{"formula": "Y2MgCu", "sg": "Cmcm", "xc": "r2SCAN meta-GGA", "average Bader volume of Y [Å^3]": 21.8, "average Bader volume of Mg [Å^3]": 21.7, "average Bader volume of Cu [Å^3]": 32.9}